Calculated properties

transition-state theory with Eckart tunneling on PBE0-D3(BJ)//ωB97X-D3(BJ) (ωB97X-V for some structures) predicts that the gas-phase ligand exchange Ru(acac)2(CO)2 + SiH2Cl2 → Ru(acac)Cl(CO)2 + SiH2ClOC(CH3)(CHC(CH3)(O)) (acac: acetylacetonate) (remark: not checked against measurements) has a log10(k_∞/cm³ molecule⁻¹ s⁻¹) at 100 °C of -27.7, a log10(k_∞/cm³ molecule⁻¹ s⁻¹) at 200 °C of -25.1, a log10(k_∞/cm³ molecule⁻¹ s⁻¹) at 300 °C of -23.4 and a log10(k_∞/cm³ molecule⁻¹ s⁻¹) at 400 °C of -22.2. r²SCAN+rVV10 predicts that polar orthorhombic (Pca21) HfO2 with Sr on 3.12% of the cation sites and compensating vacancies on 1.56% of the O sites ((111) film at -2% biaxial strain, one quasi-random Hf31SrO63 cell) has an average Z*_Born(Sr) of 2.67 e, an average Z*_Born(Hf) of 5.17 e and an average Z*_Born(O) of -2.59 e. r²SCAN on r²SCAN+rVV10 geometries gives a surface N atom (bonded to 2 H and Si, and to Ti of the adsorbate; donating an H bond to N; 0.1 Å above the adsorbate-free surface's top heavy atom) beside intact adsorbed Ti(OiPr)4 on β-Si3N4(0001) with 6.0 NH2 and 6.0 NH per nm² (coverage 0.67 per nm²) an atoms-in-molecules (AIM) charge on N in the ground state of -1.62 e and a Bader atomic charge q(N) in the core-hole final state, hole charge counted of -1.45 e. r²SCAN+rVV10 predicts that fluorine atom replacing selenium in a free-standing 1T-HfSe2 monolayer (remark: depends on the cell's size; not checked against measurements) has a defect formation energy in the neutral charge state, with chemical potentials set by F2 gas and solid Se of -2.25 eV.